Simulation summary

| Formula | Case | Functional | Remark | Δa/a per unit doping concentration [Å³] | Theoretical change in Eg due only to the lattice strain from the dopants [eV] |
|---|---|---|---|---|---|
| In-site-doped In2O3 (Ia-3) with [Lu]/([Lu] + [In]) = 1.56% (4.8×10²⁰ cm⁻³) | neutral periodic dopants (6 O neighbours), undoped r2SCAN lattice, 2 site symmetry | r2SCAN | not checked against measurements; another form is close in energy, and other methods may prefer it | 0.45 | -0.004 |